Calculated properties

## ordered In0.25Ga0.25Al0.5N (Pm, monoclinic)
HSE06@PBE results
theoretical widest gap near the Fermi level: 3.063 eV
theoretical gap between filled and empty levels: 3.063 eV

## ordered In0.5Al1.5O3 (R3, rhombohedral)
MACE-MPA-0 (machine-learned potential) results
elastic constant C44: 98.88 GPa